Relaxed structures from a DFT study of the reaction Si-H* + MgCp2 → Si-C5H5* + MgH(C5H5) (ligand's swap with surface hydrogen) on Si(100)-(2×1), with one H on each dimer atom

They can include metastable forms, forms that only their symmetry keeps from distorting, and reference structures, such as a clean host or a free molecule. Many lattices were held, and may come from another functional. Learned potentials proposed many of the starting structures, and made any amorphous part.

A slab (5 C, 28 H and 56 Si atoms), relaxed in r2SCAN+rVV10 with the first 32 atoms held:
89
Lattice="10.8715 0 0 0 10.8715 0 0 0 30" pbc="T T F"
H 0.806 0.806 6.006
H 6.239 0.804 6
H 1.912 1.912 6.006
H 7.35 1.914 6
H 3.524 3.524 6.006
H 8.957 3.522 6
H 4.63 4.63 6.006
H 10.068 4.632 6
H 0.804 6.239 6
H 6.242 6.242 6.006
H 7.348 7.348 6.006
H 1.914 7.35 6
H 3.522 8.957 6
H 8.959 8.959 6.006
H 4.632 10.068 6
H 10.066 10.066 6.006
Si 0 0 6.928
Si 5.436 0 6.928
Si 2.718 2.718 6.928
Si 8.154 2.718 6.928
Si 0 5.436 6.928
Si 5.436 5.436 6.928
Si 2.718 8.154 6.928
Si 8.154 8.154 6.928
Si 4.077 1.359 8.287
Si 9.513 1.359 8.287
Si 1.359 4.077 8.287
Si 6.795 4.077 8.287
Si 4.077 6.795 8.287
Si 9.513 6.795 8.287
Si 1.359 9.513 8.287
Si 6.795 9.513 8.287
Si 8.132 0.023 9.645
Si 5.465 2.693 9.641
Si 10.848 2.738 9.643
Si 8.177 5.407 9.64
Si 2.697 5.459 9.641
Si 0.023 8.135 9.643
Si 5.414 8.177 9.642
Si 2.737 10.85 9.644
Si 1.349 1.353 10.924
Si 4.084 4.076 10.91
Si 6.796 6.79 10.91
Si 9.516 9.518 10.923
Si 6.8 1.361 11.088
Si 9.504 4.064 11.083
Si 1.36 6.798 11.077
Si 4.08 9.518 11.079
Si 2.727 2.712 12.216
Si 5.44 5.434 12.23
Si 8.16 8.142 12.22
Si 10.856 0.01 12.26
Si 5.441 0.002 12.485
Si 8.153 2.709 12.508
Si 10.869 5.426 12.461
Si 2.722 8.162 12.474
Si 4 1.438 13.725
Si 1.436 3.999 13.686
Si 6.71 4.151 13.736
Si 4.154 6.728 13.709
Si 9.44 6.851 13.707
Si 6.886 9.43 13.708
Si 1.289 9.588 13.722
Si 9.579 1.285 13.786
Si 2.212 0.509 14.944
Si 0.529 2.232 14.944
Si 4.892 3.254 14.936
Si 3.199 4.951 14.912
Si 7.648 5.942 14.939
Si 5.947 7.648 14.928
Si 10.381 8.627 14.918
Si 8.675 10.32 14.962
H 2.595 0.135 16.338
H 6.202 0.818 16.309
H 0.235 2.683 16.329
H 2.812 5.323 16.306
H 8.027 5.578 16.337
H 5.571 8.031 16.323
H 10.748 8.246 16.317
H 5.201 2.922 16.355
C 7.185 0.87 16.76
C 8.139 10.612 16.793
H 7.738 9.643 17.115
C 7.767 1.948 17.352
H 7.335 2.938 17.441
C 9.299 0.261 17.55
C 9.069 1.566 17.849
H 10.182 10.553 17.786
H 9.752 2.231 18.364

A slab (5 C, 28 H and 56 Si atoms), relaxed in r2SCAN+rVV10 with the first 32 atoms held:
89
Lattice="10.8715 0 0 0 10.8715 0 0 0 30" pbc="T T F"
H 0.806 0.806 6.005
H 6.239 0.804 6
H 1.912 1.912 6.005
H 7.35 1.914 6
H 3.524 3.524 6.005
H 8.957 3.522 6
H 4.63 4.63 6.005
H 10.068 4.632 6
H 0.804 6.239 6
H 6.242 6.242 6.005
H 7.348 7.348 6.005
H 1.914 7.35 6
H 3.522 8.957 6
H 8.959 8.959 6.005
H 4.632 10.068 6
H 10.066 10.066 6.005
Si 0 0 6.928
Si 5.436 0 6.928
Si 2.718 2.718 6.928
Si 8.154 2.718 6.928
Si 0 5.436 6.928
Si 5.436 5.436 6.928
Si 2.718 8.154 6.928
Si 8.154 8.154 6.928
Si 4.077 1.359 8.287
Si 9.513 1.359 8.287
Si 1.359 4.077 8.287
Si 6.795 4.077 8.287
Si 4.077 6.795 8.287
Si 9.513 6.795 8.287
Si 1.359 9.513 8.287
Si 6.795 9.513 8.287
Si 8.13 0.022 9.645
Si 5.461 2.689 9.641
Si 10.848 2.741 9.641
Si 8.175 5.417 9.643
Si 2.694 5.458 9.641
Si 0.018 8.131 9.642
Si 5.415 8.179 9.642
Si 2.745 10.849 9.64
Si 1.363 1.359 10.91
Si 4.076 4.07 10.909
Si 6.8 6.804 10.922
Si 9.506 9.509 10.922
Si 6.793 1.354 11.088
Si 9.506 4.073 11.078
Si 1.356 6.795 11.077
Si 4.087 9.521 11.082
Si 2.719 2.714 12.231
Si 5.439 5.428 12.214
Si 0.008 10.867 12.22
Si 8.143 8.168 12.258
Si 5.443 0.001 12.506
Si 8.151 2.714 12.485
Si 10.862 5.433 12.471
Si 2.725 8.158 12.463
Si 9.593 1.269 13.709
Si 4.002 1.442 13.735
Si 1.424 4.001 13.707
Si 6.712 4.154 13.721
Si 4.154 6.717 13.685
Si 9.435 6.863 13.722
Si 1.298 9.587 13.707
Si 6.866 9.446 13.783
Si 2.209 0.506 14.938
Si 0.505 2.208 14.926
Si 4.899 3.261 14.933
Si 3.202 4.955 14.91
Si 7.641 5.941 14.941
Si 5.92 7.625 14.942
Si 10.394 8.645 14.919
Si 8.7 10.351 14.961
H 2.572 0.128 16.338
H 7.339 1.95 16.319
H 0.125 2.586 16.321
H 2.832 5.343 16.303
H 8.016 5.554 16.334
H 5.472 7.919 16.329
H 10.776 8.279 16.317
H 5.234 2.953 16.351
C 8.412 0.009 16.794
C 7.286 0.967 16.769
H 9.384 0.407 17.114
C 6.211 0.389 17.37
H 5.225 0.826 17.468
C 7.893 9.721 17.554
H 8.471 8.836 17.786
C 6.592 9.957 17.864
H 5.929 9.278 18.385
